Calculated properties

We ran PBEsol on r2SCAN+rVV10 geometries on a T-phase (P42/nmc) ZrO2 (001) film with 6 layers of metal ions and vacuum on both sides (indices for (a, b, c) = (3.6, 3.6, 5.2) Å, 1 HF(ads) per 26 Å² on each side) (remark: not checked against measurements; the film left that phase as it relaxed, and what it became depends on the search; the bare film is only metastable) and found that its energy change from the bare film (per HF taken up, negative if favorable) is -2.237 eV. We ran HSE06 on r2SCAN+rVV10 geometries on a slab model of the orthorhombic Pca21 Hf0.5Zr0.5O2 (010) surface (free-standing, 6 cation layers) (spontaneous polarization along c, Hf and Zr ordered in alternate planes, 1 × (3 O substituted by 2 N) on both faces per 27 Å²) (remark: not checked against measurements; the bare film is only metastable) and found that its energy change from the bare film (per 3 O replaced by 2 N, taking up NH3 and giving off H2O, negative if favorable) is 4.537 eV and its change in ionisation energy from the bare film (from the bulk band edge, mean of both faces) is -1.08 eV. We ran r2SCAN on r2SCAN+rVV10 geometries on a T-phase (P42/nmc) HfO2 (112) film with 8 layers of metal ions and vacuum on both sides (indices for (a, b, c) = (3.6, 3.6, 5.2) Å, 1 HCl(ads) per 36 Å² on each side) (remark: not checked against measurements; the bare film is only metastable; it may have no barrier to the lower form; only metastable) and found that its energy change from the bare film (per HCl taken up, negative if favorable) is -2.866 eV.